Calculated properties

reduced-density amorphous InGaZnO₄ (ρ = 5.53 g cm⁻³), Zn atom (bonded to 4 O; 3.97 Å from the defect) at interstitial H (charge -1; as H on metal; nearest metals Zn at 1.7 Å, In at 1.9 Å, Zn at 2.9 Å, In at 2.9 Å and In at 3.4 Å) / HSE06 on r2SCAN geometries (remark: such values missed their lab check; a learned potential made the glass; usually not the lowest form at this charge) / quadrupole coupling C_Q of ⁶⁷Zn -22.8 MHz
amorphous Ga-Zn oxide (Ga:Zn = 1:1), Zn atom (bonded to 4 O; 2.88 Å from the defect) at an O vacancy (charge 0; the missing O was bonded to 2 Ga and 2 Zn; nearest metals Ga at 1.4 Å, Ga at 1.6 Å, Zn at 2.3 Å, Zn at 2.8 Å and Zn at 2.9 Å) / LAK on r2SCAN geometries (remark: such values missed their lab check; a learned potential made the glass) / quadrupole coupling C_Q of ⁶⁷Zn 29.3 MHz
amorphous In-Ga-Zn-O (In:Ga:Zn = 1:1:4), Zn atom (bonded to 5 O; to 4 O without the defect; 3.61 Å from the defect) at interstitial H (charge -1; as a hydroxyl; nearest metals Ga at 2.5 Å, Zn at 2.7 Å, In at 2.8 Å, Ga at 3.4 Å and Zn at 3.6 Å) / LAK on r2SCAN geometries (remark: such values missed their lab check; a learned potential made the glass; metals trap two of the electrons, and in HSE06 such forms are almost never as stable as charge +1; includes a lasting rearrangement of the glass) / quadrupole coupling C_Q of ⁶⁷Zn 28.0 MHz
amorphous ternary oxide containing indium and zinc in a mole ratio of 1 to 3, Zn atom (bonded to 4 O at 1.91 to 2.06 Å), quenched structure 3, no defects / r2SCAN with semicore states (remark: such values missed their lab check; a learned potential made the glass) / quadrupole coupling C_Q of ⁶⁷Zn 19.0 MHz
amorphous In-Ga-Zn-O (In:Ga:Zn = 1:1:2), Zn atom (bonded to 4 O at 1.97 to 2.09 Å), quenched structure 2, no defects / LAK on r2SCAN geometries (remark: such values missed their lab check; a learned potential made the glass) / quadrupole coupling C_Q of ⁶⁷Zn -20.4 MHz
amorphous In-Ga-Zn-O (In:Ga:Zn = 3:1:2), Zn atom (bonded to 4 O; 3.66 Å from the defect) at an O vacancy (charge +2; the missing O was bonded to 3 In and 1 Zn; nearest metals Zn at 1.9 Å, In at 1.9 Å, In at 2.6 Å, In at 2.9 Å and In at 3.0 Å) / LAK on r2SCAN geometries (remark: such values missed their lab check; a learned potential made the glass) / quadrupole coupling C_Q of ⁶⁷Zn -26.3 MHz
amorphous In-Ga-Zn-O (In:Ga:Zn = 4:2:3), Zn atom (bonded to 4 O; 3.38 Å from the defect) at interstitial H (charge -1; as a hydroxyl; nearest metals Zn at 2.4 Å, Ga at 2.5 Å, Zn at 3.0 Å, In at 3.2 Å and Ga at 3.3 Å) / LAK on r2SCAN geometries (remark: such values missed their lab check; a learned potential made the glass; it may ionize in a larger cell; metals trap two of the electrons, and in HSE06 such forms are almost never as stable as charge +1; includes a lasting rearrangement of the glass) / quadrupole coupling C_Q of ⁶⁷Zn 15.7 MHz
amorphous ternary oxide containing indium and zinc in a mole ratio of 1 to 1, Zn atom (bonded to 4 O; 3.68 Å from the defect) at an O vacancy holding one H (charge -1; as H on metal; the missing O was bonded to 1 In and 3 Zn; nearest metals Zn at 1.8 Å, Zn at 2.1 Å, In at 2.2 Å, Zn at 2.4 Å and Zn at 3.3 Å) / HSE06 on r2SCAN geometries (remark: such values missed their lab check; a learned potential made the glass; it may ionize in a larger cell; metals trap two of the electrons, and in HSE06 such forms are almost never as stable as charge +1) / quadrupole coupling C_Q of ⁶⁷Zn -14.9 MHz
amorphous In-Ga-Zn-O (In:Ga:Zn = 5:1:6), Zn atom (bonded to 5 O; to 4 O without the defect; 2.92 Å from the defect) at an O vacancy (charge 0; the missing O was bonded to 2 In and 2 Zn; nearest metals Zn at 2.1 Å, In at 2.3 Å, Zn at 2.3 Å, In at 2.5 Å and Zn at 2.9 Å) / LAK on r2SCAN geometries (remark: such values missed their lab check; a learned potential made the glass; it may ionize in a larger cell) / quadrupole coupling C_Q of ⁶⁷Zn 15.6 MHz
amorphous In-Ga-Zn-O (In:Ga:Zn = 1:4:1), Zn atom (bonded to 4 O; to 5 O without the defect; 2.81 Å from the defect) at interstitial H (charge -1; as H on metal; nearest metals In at 1.9 Å, In at 2.0 Å, Zn at 2.8 Å, In at 2.9 Å and Ga at 3.2 Å) / r²SCAN (remark: such values missed their lab check; a learned potential made the glass; usually not the lowest form at this charge) / quadrupole coupling C_Q of ⁶⁷Zn 23.4 MHz / field-gradient asymmetry η 0.55